anti-CdI2-type Ti2O (space group P-3m1), (10-10) surface, 10.3 Å film
functional: PBE
avg. NN distance r_NN: 2.080 angstrom
film thickness measured between the outermost atomic centers: 9.016 angstrom
shortest interatomic distance d_min: 2.001 angstrom

CrAsBr (space group P3m1), sheet, 2 layers
functional: rev-vdW-DF2
avg. NN distance r_NN: 2.478 angstrom
z_max − z_min of the atomic positions: 8.511 angstrom
average interlayer distance d: 5.754 angstrom

SrF2, (110) film, about 8 Å thick, with Ba for the outermost Sr
functional: PBEsol
avg. NN distance r_NN: 2.480 angstrom
z_max − z_min of the atomic positions: 6.230 angstrom
nearest-neighbour distance from a substitution site to the rest of the slab: 2.514 angstrom

Pb4SnSe3Te2 (space group R3m), (11-20) surface, 4.5 Å film
functional: PBE
avg. NN distance r_NN: 2.895 angstrom
film thickness measured between the outermost atomic centers: 2.568 angstrom
shortest interatomic distance d_min: 2.765 angstrom

(100)-oriented tetragonal NbGeSb surface (space group P4/nmm), d_slab = 9.2 Å
functional: PBEsol
avg. NN distance r_NN: 2.706 angstrom
film thickness measured between the outermost atomic centers: 7.432 angstrom
shortest interatomic distance d_min: 2.595 angstrom

(0001)-oriented α-quartz silica surface (space group P3₂21), d_slab = 12.7 Å
functional: PBEsol
avg. NN distance r_NN: 1.600 angstrom
film thickness measured between the outermost atomic centers: 11.80 angstrom
shortest interatomic distance d_min: 1.519 angstrom

GeSc2Se2Te2 (space group Imm2), (100) surface, 8.4 Å film
functional: PBEsol
avg. NN distance r_NN: 2.657 angstrom
film thickness measured between the outermost atomic centers: 6.752 angstrom
shortest interatomic distance d_min: 2.531 angstrom

(001)-oriented rock-salt zirconium carbide surface (space group Fm3̄m), d_slab = 4.7 Å
functional: PBE
avg. NN distance r_NN: 2.211 angstrom
film thickness measured between the outermost atomic centers: 2.211 angstrom
shortest interatomic distance d_min: 2.211 angstrom

(010)-oriented orthorhombic TlGaAlP₃ surface (space group Imm2), d_slab = 6.0 Å
functional: PBE
avg. NN distance r_NN: 2.424 angstrom
film thickness measured between the outermost atomic centers: 4.659 angstrom
shortest interatomic distance d_min: 2.363 angstrom

(010)-oriented orthorhombic SnGeN₂ surface (space group Ima2), d_slab = 11.7 Å
functional: PBE
avg. NN distance r_NN: 1.941 angstrom
film thickness measured between the outermost atomic centers: 9.851 angstrom
shortest interatomic distance d_min: 1.747 angstrom

TaW (space group Cmmm), (100) surface, 8.0 Å film
functional: PBEsol
avg. NN distance r_NN: 2.667 angstrom
film thickness measured between the outermost atomic centers: 6.241 angstrom
shortest interatomic distance d_min: 2.608 angstrom

(110)-oriented cubic Ba₂AgSb surface (space group Fm3̄m), d_slab = 11.6 Å
functional: PBEsol
avg. NN distance r_NN: 3.436 angstrom
film thickness measured between the outermost atomic centers: 8.657 angstrom
shortest interatomic distance d_min: 3.408 angstrom

(010)-oriented monoclinic Li₄Cl₃Br surface (space group C2/m), d_slab = 5.5 Å
functional: PBEsol
avg. NN distance r_NN: 2.468 angstrom
film thickness measured between the outermost atomic centers: 3.896 angstrom
shortest interatomic distance d_min: 2.394 angstrom

B20 RuGe (space group P213), (001) surface, 7.2 Å film
functional: PBEsol
avg. NN distance r_NN: 2.467 angstrom
film thickness measured between the outermost atomic centers: 5.687 angstrom
shortest interatomic distance d_min: 2.457 angstrom

WAs2 (space group C2/m), (100) surface, 12.0 Å film
functional: PBE
avg. NN distance r_NN: 2.578 angstrom
film thickness measured between the outermost atomic centers: 10.44 angstrom
shortest interatomic distance d_min: 2.513 angstrom

rhombohedral CdSnAs₂ (cadmium tin arsenide) (space group R3̄m), (112̄0) slab, d_slab = 6.0 Å
functional: PBEsol
avg. NN distance r_NN: 2.684 angstrom
film thickness measured between the outermost atomic centers: 4.101 angstrom
shortest interatomic distance d_min: 2.646 angstrom